First-principles data

Nb2Mo4IrAl in Pm / mBEEF / mean density of states in a window of roughly ±0.4 eV centred on EF 0.958 states/eV per atom
Mo2ReTi5 in Pmm2 / HSE06 hybrid DFT / mean density of states in a window of roughly ±0.4 eV centred on EF 0.903 states/eV per atom / alloy formation enthalpy from the Pmm2 parent compounds Ti5Mo3 and Ti5Re3 2.017 meV/atom
Al2InNi4Y in C2/m / HSE06 hybrid DFT / mean density of states in a window of roughly ±0.4 eV centred on EF 0.472 states/eV per atom
IrLaCa2Sr in P2/m, Rh at the Ir position (RhIr), 1 in 6 / r²SCAN+rVV10 / mean density of states in a window of roughly ±0.4 eV centred on EF 0.712 states/eV per atom
In2NiPd9 in P4/mmm, Ag at the Pd position (AgPd) (site 3 of 4), 1 in 18 / HSE06 hybrid DFT (remark: doubtful: the cells may be in different spin or electronic states, so their differences needn't come from the stated change) / mean density of states in a window of roughly ±0.4 eV centred on EF 0.400 states/eV per atom / spin polarization P close to the Fermi level -23.67 % / total spin magnetic moment of the cell 4.84 Bohr magnetons
RhYBC in P4/nmm, N at the C position (NC), 1 in 8 / TM / mean density of states in a window of roughly ±0.4 eV centred on EF 0.408 states/eV per atom
Al3B4N6As in R3m, P substituting for N (site 1 of 6), 4.17% P / HSE06 hybrid DFT / mean density of states in a window of roughly ±0.4 eV centred on EF 0.033 states/eV per atom
Zr2O in P312 / HSE06 hybrid DFT / mean density of states in a window of roughly ±0.4 eV centred on EF 0.312 states/eV per atom
Ni6AgIn4Bi in Imm2, Au substituting for Ni (site 1 of 2), 1 in 18 / DFT (PBEsol) / mean density of states in a window of roughly ±0.4 eV centred on EF 0.536 states/eV per atom
NiSrSi2 in R-3m, As at the Si position (AsSi), 1 in 16 / HSE06 hybrid DFT / mean density of states in a window of roughly ±0.4 eV centred on EF 0.233 states/eV per atom
ZnAgYLa in P4mm / DFT (PBEsol) / mean density of states in a window of roughly ±0.4 eV centred on EF 0.929 states/eV per atom
ordered Sn0.4Si0.6 in Cm / r²SCAN+SOC (remark: doubtful: the average over energy may be far from the value at the Fermi level itself, and can even change the other way) / mean density of states in a window of roughly ±0.4 eV centred on EF 0.064 states/eV per atom
UWC2 in Pnma / LDA+SOC / mean density of states in a window of roughly ±0.4 eV centred on EF 0.968 states/eV per atom
Ta2VSi2 in P4/mbm / LAK / mean density of states in a window of roughly ±0.4 eV centred on EF 0.534 states/eV per atom
Bi2Ni in Pa-3 / r²SCAN+rVV10 / mean density of states in a window of roughly ±0.4 eV centred on EF 0.515 states/eV per atom
Sr2Pd4CuGe3 in P-4m2, neutral Pd vacancy (site 2 of 3), 30-atom cell / r²SCAN+SOC / mean density of states in a window of roughly ±0.4 eV centred on EF 0.500 states/eV per atom
Al4CuPdCa2 in Amm2, neutral vacancy on the Pd sublattice (VPd), 32-atom cell / HSE06 hybrid DFT / mean density of states in a window of roughly ±0.4 eV centred on EF 0.323 states/eV per atom
Fe2Ba2LiN3 in C2/c, O at the N position (ON) (6-fold site), 1 in 12 / r2SCAN meta-GGA / mean density of states in a window of roughly ±0.4 eV centred on EF 0.307 states/eV per atom / total spin magnetic moment of the cell 0.043 Bohr magnetons / largest on-site spin moment 2.483 Bohr magnetons
dichromium carbide in I4/mcm / DFT (PBEsol) / mean density of states in a window of roughly ±0.4 eV centred on EF 0.867 states/eV per atom
Mn3CrTa2 in R-3m, vanadium at the Ta position, 1 in 8 / r²SCAN+rVV10 (remark: doubtful) / mean density of states in a window of roughly ±0.4 eV centred on EF 0.752 states/eV per atom / spin polarization P close to the Fermi level 25.31 % / total spin magnetic moment of the cell 18.18 Bohr magnetons / largest on-site spin moment 2.291 Bohr magnetons
Al3NiIr2Ti3 in P-62m, Sn at the Al position (SnAl), 1 in 9 / r²SCAN+SOC / mean density of states in a window of roughly ±0.4 eV centred on EF 0.374 states/eV per atom
C54 titanium disilicide in Fddd, Rh at the Ti position (RhTi), 25% Rh / r2SCAN meta-GGA / mean density of states in a window of roughly ±0.4 eV centred on EF 0.346 states/eV per atom
SnPdRhHf in F-43m, neutral vacancy on the Sn sublattice (VSn), 32-atom cell / rMS-RPBEl / mean density of states in a window of roughly ±0.4 eV centred on EF 0.556 states/eV per atom
Sn8La2Mg in P4/mmm, neutral vacancy on the Sn sublattice (VSn) (site 2 of 3), 33-atom cell / optB88-vdW / mean density of states in a window of roughly ±0.4 eV centred on EF 0.556 states/eV per atom